DFT results

Calculations on Fe₃Ni₅ [P2/m, no. 10] with EAM (force field) yield a cell volume per atom of 11 Å³ per atom.